Calculated properties

Formula	Space group	Functional	V/N [Å^3/atom]
tetragonal Pt<sub>4</sub>HgZn<sub>3</sub>	P4/mmm, #123	DFT-r2SCAN	15.0